revTPSS predicts that Ga2GePt2Zn (Pnma) has a net magnetic moment μ of 0.00 μB per atom. r2SCAN meta-GGA gives BaCs2HgSiTe5 (Pnma) a net magnetic moment μ of 0.00 μB per atom. r2SCAN meta-GGA gives B2Cs3O6Sc (P2_1) a net magnetic moment μ of 0.00 μB per atom. HSE06 hybrid DFT gives BaGe4O9 (P321) a net magnetic moment μ of 0.00 μB per atom. PBE0 predicts that Ba7C6CaN20O15Si12Sr (P1) has a net magnetic moment μ of 0.00 μB per atom. r2SCAN meta-GGA gives O2Sc2Te (P2_1/m) a net magnetic moment μ of 0.00 μB per atom. r2SCAN meta-GGA gives ZnMn4Fe3N8 (P-4m2) a net magnetic moment μ of 0.00 μB per atom. r2SCAN+D4 gives AlCuF7Ga (Imma) a net magnetic moment μ of 0.00 μB per atom. r2SCAN meta-GGA gives Ni3PtSi4 (P21/m) a net magnetic moment μ of 0.00 μB per atom. r2SCAN meta-GGA gives Hf3Mo (R-3m) a net magnetic moment μ of 0.00 μB per atom. r2SCAN meta-GGA gives KAgTa2Si4O14 (P21) a net magnetic moment μ of 0.00 μB per atom. r2SCAN meta-GGA predicts that LiMgNb3O6 (P6322) has a net magnetic moment μ of 0.00 μB per atom. HSE06 hybrid DFT gives InLiP2Zn (P-4m2) a net magnetic moment μ of 0.00 μB per atom. r2SCAN meta-GGA predicts that Bi4Nb2O11PbTe (Pmc2_1) has a net magnetic moment μ of 0.00 μB per atom. HSE06 hybrid DFT gives MoO3 (P21/c) a net magnetic moment μ of 0.00 μB per atom. r2SCAN meta-GGA gives Y2ReO5 (I4/m) a net magnetic moment μ of 0.00 μB per atom. r2SCAN+rVV10 gives Cl9Er2Rb3 (P-3m1) (remark: 4f moments left out) a net magnetic moment μ of 0.00 μB per atom. r2SCAN+rVV10 gives K2MgSiO4 (Pca21) a net magnetic moment μ of 0.00 μB per atom. r2SCAN+rVV10 predicts that K3LiMg2Ge2O8 (Pca21) has a net magnetic moment μ of 0.00 μB per atom. r2SCAN meta-GGA gives Ag2CdSnS4 (Pc) a net magnetic moment μ of 0.00 μB per atom. optB86b-vdW gives Bi2ILaTe4 (P3m1) a net magnetic moment μ of 0.00 μB per atom. r2SCAN meta-GGA predicts that MoSi2V5 (P-4m2) (remark: the magnetic order is undecided) has a net magnetic moment μ of 0.08 μB per atom. r2SCAN meta-GGA predicts that Au2SnSb (P4/mmm) has a net magnetic moment μ of 0.00 μB per atom. HSE06 hybrid DFT gives CsGaSe2 (C2/c) a net magnetic moment μ of 0.00 μB per atom.